Relaxed structures from a DFT study of Ni on In's site at the In core of the 30° Shockley partial in InP (F-43m)

They can include metastable forms and reference structures, such as a clean host or a free molecule. Learned potentials proposed many of the starting structures, and made any amorphous part.

The defect in the perfect supercell (In287NiP288, charge -1, net moment 2 μB), relaxed in r2SCAN:
576
Lattice="21.7031 -20.4618 0 21.7031 20.4618 0 0 0 16.707" pbc="T T T"
P 21.702 -17.907 -0.002
P 12.057 -11.087 0
P 19.294 -11.086 -0.001
In 14.469 -10.234 -0.001
P 14.469 -7.675 0
In 9.643 -6.821 0
In 16.881 -6.821 -0.001
P 9.644 -4.263 0
P 16.88 -4.262 -0.001
In 4.817 -3.41 0
In 12.056 -3.408 -0.001
In 19.292 -3.408 -0.002
P 4.821 -0.851 -0.001
P 12.056 -0.85 -0.001
P 19.29 -0.85 -0.001
In 7.232 0.005 -0.001
In 14.467 0.006 -0.001
In 21.703 0.002 -0.001
P 7.236 2.563 -0.001
P 14.467 2.563 0
P 21.701 2.559 0.001
In 16.877 3.422 0
In 24.114 3.411 0
P 16.875 5.977 0.001
P 24.112 5.969 0.002
P 31.349 5.961 -0.001
In 19.286 6.829 0.003
In 26.524 6.82 0
In 33.761 6.815 -0.001
P 19.285 9.383 0.005
P 26.524 9.379 0.002
In 21.694 10.233 0.004
In 28.935 10.229 0
In 14.471 10.297 0.01
P 21.692 12.791 0.001
P 28.935 12.788 0.001
In 16.815 13.616 0.007
In 24.103 13.641 0.001
P 24.11 16.199 0
In 35 -6.846 2.044
In 20.496 -17.054 2.087
P 20.5 -14.495 2.087
P 27.735 -14.491 2.087
In 15.675 -13.648 2.086
In 22.913 -13.64 2.086
P 15.676 -11.088 2.087
P 22.917 -11.081 2.086
P 30.151 -11.078 2.084
In 10.851 -10.233 2.088
In 18.088 -10.233 2.087
In 25.332 -10.227 2.083
P 10.85 -7.674 2.089
P 18.089 -7.674 2.087
P 25.345 -7.669 2.078
P 32.57 -7.667 2.068
In 13.262 -6.821 2.088
In 20.502 -6.82 2.086
In 27.77 -6.822 2.063
P 6.026 -4.263 2.088
P 13.262 -4.263 2.088
P 20.498 -4.261 2.087
P 27.741 -4.264 2.079
P 34.965 -4.281 2.067
In 8.437 -3.409 2.088
In 15.674 -3.408 2.087
In 22.912 -3.41 2.085
In 30.16 -3.422 2.068
In 37.369 -3.427 2.077
P 1.201 -0.854 2.087
P 8.438 -0.851 2.087
P 15.673 -0.85 2.088
P 22.908 -0.852 2.087
P 30.147 -0.861 2.079
P 37.375 -0.862 2.083
In 3.612 0 2.087
In 10.85 0.006 2.087
In 18.084 0.005 2.088
In 25.322 -0.001 2.085
In 32.569 -0.036 2.063
In 39.782 -0.008 2.086
P 32.559 2.532 2.078
P 3.617 2.558 2.087
P 10.851 2.563 2.087
P 18.082 2.563 2.09
P 25.319 2.558 2.088
P 39.788 2.553 2.087
In 6.028 3.414 2.087
In 13.261 3.422 2.087
In 20.495 3.414 2.09
In 27.732 3.408 2.086
In 34.966 3.397 2.083
P 13.261 5.977 2.085
P 20.493 5.971 2.092
P 27.73 5.967 2.089
P 34.967 5.959 2.086
In 8.444 6.83 2.086
In 15.671 6.836 2.09
In 22.905 6.823 2.091
In 30.143 6.816 2.087
P 15.67 9.388 2.092
P 22.904 9.381 2.092
P 30.142 9.375 2.089
In 10.863 10.243 2.078
In 18.079 10.236 2.097
In 25.315 10.231 2.09
P 18.073 12.789 2.09
P 25.314 12.79 2.09
In 20.48 13.639 2.09
In 27.726 13.64 2.089
P 20.488 16.197 2.084
In 22.897 17.049 2.087
P 21.703 -17.905 4.176
In 24.114 -17.051 4.176
P 16.882 -14.497 4.175
P 24.117 -14.493 4.176
In 19.294 -13.643 4.175
In 26.529 -13.638 4.175
P 12.058 -11.088 4.176
P 19.296 -11.084 4.175
P 26.531 -11.081 4.174
In 14.47 -10.234 4.176
In 21.709 -10.23 4.173
In 28.947 -10.228 4.171
P 14.47 -7.674 4.176
P 21.713 -7.672 4.172
P 28.948 -7.671 4.168
In 9.642 -6.822 4.177
In 16.883 -6.82 4.176
In 24.13 -6.821 4.166
In 31.366 -6.824 4.154
P 9.643 -4.263 4.176
P 16.88 -4.262 4.176
P 24.119 -4.263 4.171
P 31.352 -4.265 4.166
P 38.578 -4.267 4.174
In 4.816 -3.411 4.176
In 12.055 -3.408 4.176
In 19.292 -3.407 4.176
In 26.534 -3.414 4.167
In 33.769 -3.426 4.153
P 4.82 -0.853 4.176
P 12.055 -0.851 4.176
P 26.529 -0.855 4.171
P 33.762 -0.864 4.168
P 40.992 -0.856 4.176
P 19.289 -0.848 4.178
In 7.231 0.002 4.176
In 14.467 0.006 4.176
In 21.703 0.002 4.176
In 28.944 -0.007 4.167
In 36.172 -0.01 4.171
P 7.234 2.559 4.176
P 14.466 2.562 4.176
P 21.7 2.56 4.179
P 28.939 2.553 4.172
P 36.172 2.552 4.174
In 9.646 3.416 4.176
In 16.877 3.419 4.179
In 24.113 3.411 4.177
In 31.355 3.395 4.166
In 38.582 3.405 4.175
P 9.647 5.972 4.176
P 16.875 5.974 4.182
P 24.111 5.97 4.18
P 31.351 5.958 4.173
In 12.059 6.83 4.176
In 19.287 6.825 4.182
In 26.523 6.82 4.178
In 33.761 6.814 4.174
P 12.059 9.384 4.175
P 19.288 9.38 4.186
P 26.522 9.379 4.18
In 14.472 10.238 4.185
In 21.697 10.233 4.182
In 28.935 10.228 4.178
P 14.464 12.791 4.181
P 21.694 12.791 4.181
P 28.933 12.787 4.179
In 16.874 13.635 4.184
In 24.105 13.64 4.179
P 24.109 16.199 4.176
In 19.283 17.046 4.176
In 21.698 20.459 4.176
In 20.496 -17.054 6.264
P 20.499 -14.495 6.264
P 27.733 -14.492 6.264
In 15.676 -13.644 6.264
In 22.911 -13.641 6.264
P 15.677 -11.085 6.264
P 22.912 -11.083 6.263
P 30.146 -11.08 6.263
In 10.852 -10.234 6.265
In 18.09 -10.231 6.264
In 25.326 -10.23 6.263
P 10.851 -7.675 6.265
P 18.092 -7.673 6.263
P 25.326 -7.672 6.26
P 32.555 -7.67 6.256
In 13.263 -6.821 6.264
In 20.507 -6.82 6.262
In 27.741 -6.821 6.257
In 34.969 -6.823 6.278
P 6.024 -4.264 6.266
P 13.262 -4.262 6.265
P 20.499 -4.262 6.263
P 27.734 -4.263 6.258
P 34.963 -4.265 6.255
In 8.436 -3.41 6.265
In 15.674 -3.407 6.264
In 22.913 -3.412 6.261
In 30.15 -3.415 6.255
In 37.374 -3.418 6.264
P 1.203 -0.853 6.265
P 8.438 -0.852 6.265
P 22.91 -0.853 6.263
P 30.144 -0.855 6.258
P 37.375 -0.857 6.263
P 15.672 -0.849 6.265
In 3.613 0 6.265
In 10.849 0.003 6.265
In 18.084 0.008 6.267
In 25.324 -0.002 6.261
In 32.559 -0.009 6.256
In 39.785 -0.005 6.264
P 3.617 2.558 6.264
P 10.85 2.56 6.265
P 18.081 2.566 6.271
P 25.321 2.557 6.264
P 32.556 2.552 6.26
P 39.788 2.555 6.264
In 6.028 3.413 6.264
In 13.261 3.418 6.266
In 20.494 3.415 6.268
In 27.735 3.407 6.261
In 34.968 3.404 6.263
P 13.261 5.973 6.267
P 20.492 5.972 6.273
P 27.732 5.966 6.264
P 34.968 5.964 6.264
In 8.443 6.826 6.264
In 15.672 6.83 6.273
In 22.904 6.824 6.269
In 30.146 6.812 6.263
P 15.669 9.384 6.28
P 22.903 9.381 6.273
P 30.144 9.373 6.265
In 10.857 10.236 6.264
In 18.08 10.234 6.274
In 25.314 10.232 6.269
P 18.078 12.791 6.28
P 25.31 12.79 6.272
In 20.487 13.64 6.273
In 27.723 13.64 6.268
P 20.492 16.198 6.266
In 22.901 17.05 6.266
P 28.941 -7.671 8.348
P 31.348 -4.262 8.345
In 26.532 -3.414 8.349
P 26.528 -0.854 8.35
P 33.759 -0.857 8.347
In 28.942 -0.004 8.349
P 21.702 -17.906 8.353
In 24.113 -17.052 8.353
P 16.882 -14.496 8.353
P 24.116 -14.493 8.353
In 19.293 -13.643 8.353
In 26.529 -13.638 8.353
P 12.059 -11.087 8.353
P 19.295 -11.084 8.353
P 26.53 -11.082 8.352
In 14.47 -10.233 8.353
In 21.709 -10.23 8.353
In 28.944 -10.227 8.354
P 14.471 -7.674 8.353
P 21.711 -7.672 8.352
In 9.643 -6.821 8.353
In 16.884 -6.821 8.352
In 24.127 -6.822 8.353
In 31.357 -6.822 8.351
P 9.644 -4.263 8.353
P 16.88 -4.262 8.352
P 24.117 -4.263 8.35
P 38.576 -4.265 8.356
In 4.816 -3.412 8.355
In 12.055 -3.408 8.353
In 19.293 -3.408 8.352
In 33.764 -3.418 8.35
P 4.82 -0.853 8.354
P 19.291 -0.85 8.353
P 40.991 -0.855 8.354
P 12.056 -0.85 8.354
In 7.231 0.002 8.354
In 14.467 0.007 8.354
In 21.704 0.001 8.352
In 36.171 -0.008 8.354
P 7.234 2.559 8.353
P 14.466 2.564 8.356
P 21.702 2.559 8.355
P 28.939 2.556 8.351
P 36.172 2.554 8.352
In 9.645 3.416 8.354
In 16.875 3.428 8.361
In 24.115 3.41 8.353
In 31.354 3.4 8.353
In 38.582 3.406 8.353
P 9.646 5.972 8.354
P 16.869 5.986 8.372
P 24.113 5.968 8.355
P 31.351 5.961 8.353
In 12.058 6.832 8.356
In 19.284 6.829 8.362
In 26.525 6.819 8.354
In 33.762 6.815 8.353
P 12.056 9.385 8.356
P 19.281 9.385 8.369
P 26.524 9.378 8.356
In 14.468 10.246 8.372
In 21.692 10.235 8.362
In 28.936 10.227 8.354
P 14.454 12.799 8.386
P 21.682 12.792 8.372
P 28.935 12.787 8.354
In 16.866 13.637 8.371
In 24.096 13.64 8.362
P 24.108 16.198 8.356
In 19.281 17.047 8.355
In 21.698 20.459 8.354
In 20.495 -17.054 10.442
P 20.5 -14.495 10.442
P 27.734 -14.491 10.442
In 15.675 -13.647 10.442
In 22.912 -13.64 10.442
P 15.676 -11.087 10.442
P 22.915 -11.082 10.442
P 30.147 -11.077 10.442
In 10.852 -10.233 10.442
In 18.088 -10.233 10.441
In 25.33 -10.228 10.443
In 32.561 -10.214 10.449
P 10.851 -7.674 10.442
P 18.089 -7.674 10.441
P 25.336 -7.67 10.442
P 32.554 -7.663 10.437
In 13.263 -6.821 10.441
In 20.503 -6.821 10.441
In 27.757 -6.821 10.449
P 6.026 -4.263 10.442
P 13.262 -4.262 10.441
P 20.498 -4.262 10.44
P 27.734 -4.263 10.437
P 34.956 -4.265 10.436
In 8.437 -3.409 10.442
In 15.674 -3.408 10.441
In 22.912 -3.411 10.44
In 30.151 -3.416 10.44
In 37.364 -3.422 10.448
P 1.2 -0.855 10.443
P 8.439 -0.85 10.442
P 22.909 -0.853 10.44
P 30.144 -0.855 10.437
P 37.373 -0.858 10.442
P 15.673 -0.85 10.442
In 3.611 -0.001 10.442
In 10.85 0.007 10.442
In 18.085 0.006 10.442
In 25.324 -0.002 10.439
In 32.563 -0.022 10.448
In 39.781 -0.007 10.442
P 32.557 2.543 10.442
P 3.616 2.558 10.442
P 10.851 2.564 10.443
P 18.083 2.563 10.445
P 25.32 2.557 10.441
P 39.788 2.554 10.442
In 6.028 3.414 10.442
In 13.262 3.424 10.444
In 20.496 3.414 10.443
In 27.734 3.407 10.44
In 34.966 3.4 10.443
P 13.26 5.98 10.447
P 20.494 5.971 10.447
P 27.732 5.967 10.442
P 34.967 5.961 10.442
In 8.443 6.831 10.443
In 22.906 6.822 10.444
In 30.145 6.815 10.441
P 22.905 9.38 10.447
P 30.143 9.375 10.442
In 25.316 10.23 10.444
P 25.314 12.789 10.446
In 27.726 13.64 10.443
P 20.485 16.198 10.447
In 22.896 17.047 10.444
In 34.977 -6.828 10.518
In 15.662 6.861 10.462
P 15.648 9.421 10.486
In 18.066 10.245 10.455
P 18.037 12.799 10.485
In 20.456 13.639 10.462
P 21.702 -17.907 12.53
In 24.113 -17.051 12.531
P 16.881 -14.501 12.53
P 24.119 -14.492 12.53
In 19.292 -13.645 12.53
In 26.533 -13.635 12.532
P 12.058 -11.087 12.53
P 19.294 -11.086 12.53
P 26.539 -11.078 12.531
In 14.47 -10.233 12.53
In 21.707 -10.232 12.53
In 28.954 -10.217 12.537
P 14.47 -7.674 12.53
P 21.709 -7.673 12.529
P 28.975 -7.664 12.534
In 9.644 -6.821 12.53
In 16.882 -6.821 12.529
In 24.125 -6.822 12.529
P 9.644 -4.263 12.53
P 16.88 -4.262 12.529
P 24.117 -4.263 12.528
P 31.352 -4.265 12.518
P 38.566 -4.272 12.535
In 4.817 -3.41 12.531
In 12.056 -3.408 12.53
In 19.293 -3.408 12.529
In 26.533 -3.414 12.527
P 4.821 -0.851 12.53
P 19.291 -0.85 12.53
P 26.527 -0.854 12.527
P 33.763 -0.889 12.533
P 40.987 -0.861 12.53
P 12.056 -0.85 12.53
In 7.232 0.005 12.53
In 14.468 0.007 12.53
In 21.704 0.001 12.529
In 28.943 -0.006 12.528
In 36.165 -0.02 12.536
In 43.396 -0.005 12.531
P 36.171 2.544 12.531
P 7.236 2.563 12.53
P 14.467 2.563 12.531
P 21.702 2.559 12.531
P 28.938 2.555 12.528
In 9.647 3.423 12.531
In 16.877 3.423 12.532
In 24.115 3.411 12.53
In 31.353 3.4 12.529
In 38.58 3.4 12.531
P 9.651 5.979 12.53
P 16.875 5.98 12.537
P 24.113 5.969 12.532
P 31.35 5.961 12.53
In 12.06 6.849 12.535
In 19.286 6.83 12.535
In 26.525 6.82 12.531
In 33.761 6.815 12.53
P 12.06 9.398 12.536
P 19.283 9.384 12.538
P 26.524 9.378 12.532
In 21.692 10.233 12.535
In 28.936 10.229 12.531
P 21.691 12.79 12.537
P 28.935 12.787 12.531
In 24.101 13.64 12.533
P 24.109 16.199 12.531
In 19.267 17.04 12.535
In 31.413 -6.828 12.575
In 33.787 -3.464 12.572
In 14.441 10.348 12.574
In 16.761 13.628 12.572
P 14.308 12.903 12.73
In 20.487 -17.064 14.618
P 20.496 -14.503 14.618
P 27.751 -14.476 14.618
In 15.674 -13.647 14.618
In 22.908 -13.644 14.618
P 15.676 -11.087 14.618
P 22.913 -11.085 14.617
P 30.192 -11.041 14.617
In 10.851 -10.234 14.618
In 18.088 -10.233 14.618
In 25.328 -10.229 14.617
In 32.605 -10.114 14.616
P 10.851 -7.675 14.619
P 18.089 -7.674 14.618
P 25.334 -7.672 14.616
P 32.807 -7.559 14.578
In 13.263 -6.821 14.618
In 20.502 -6.821 14.617
In 27.754 -6.825 14.614
P 34.941 -4.534 14.574
P 6.026 -4.263 14.619
P 13.262 -4.263 14.618
P 20.498 -4.262 14.617
P 27.737 -4.265 14.613
In 37.284 -3.495 14.614
In 8.437 -3.409 14.618
In 15.674 -3.408 14.618
In 22.912 -3.411 14.616
In 30.158 -3.421 14.608
P 1.204 -0.852 14.618
P 8.439 -0.85 14.618
P 15.673 -0.85 14.618
P 22.909 -0.852 14.617
P 30.146 -0.858 14.614
P 37.354 -0.912 14.616
In 3.615 0.004 14.618
In 10.85 0.006 14.618
In 18.085 0.006 14.618
In 25.323 -0.002 14.616
In 32.565 -0.02 14.614
In 39.76 -0.034 14.618
P 32.556 2.544 14.617
P 39.78 2.533 14.618
P 3.623 2.564 14.618
P 10.852 2.563 14.618
P 18.083 2.563 14.619
P 25.32 2.557 14.618
In 6.035 3.426 14.618
In 13.262 3.423 14.619
In 20.495 3.415 14.62
In 27.733 3.407 14.617
In 34.966 3.4 14.617
P 13.262 5.978 14.619
P 20.494 5.971 14.622
P 27.731 5.967 14.619
P 34.967 5.961 14.618
In 15.668 6.85 14.622
In 22.905 6.823 14.621
In 30.144 6.815 14.618
In 8.462 6.86 14.618
P 15.66 9.401 14.627
P 22.905 9.38 14.622
P 30.143 9.375 14.619
In 18.069 10.243 14.626
In 25.315 10.231 14.62
P 18.06 12.795 14.626
P 25.314 12.789 14.62
In 20.468 13.639 14.622
In 27.726 13.641 14.619
P 20.489 16.197 14.619
In 22.898 17.05 14.619
Ni 35.012 -6.848 14.699
In 31.444 -6.834 16.623
In 33.803 -3.496 16.623
P 14.397 12.835 16.591
In 24.113 -17.05 16.705
P 16.88 -14.502 16.705
P 24.12 -14.492 16.705
In 19.291 -13.646 16.705
In 26.534 -13.634 16.704
P 26.541 -11.077 16.703
In 21.707 -10.231 16.705
In 28.957 -10.217 16.696
P 21.71 -7.673 16.705
P 28.997 -7.663 16.685
In 24.125 -6.821 16.703
P 24.117 -4.263 16.704
P 31.361 -4.273 16.692
P 38.565 -4.281 16.697
In 26.534 -3.414 16.7
P 26.527 -0.854 16.704
P 33.77 -0.912 16.685
P 40.987 -0.862 16.705
In 28.943 -0.006 16.7
In 36.165 -0.024 16.696
In 43.396 -0.005 16.705
P 36.17 2.54 16.703
P 28.938 2.554 16.705
In 9.647 3.423 16.705
In 31.352 3.4 16.704
In 38.579 3.398 16.704
P 9.652 5.979 16.705
In 12.061 6.85 16.703
P 12.068 9.4 16.698
In 19.265 17.038 16.702
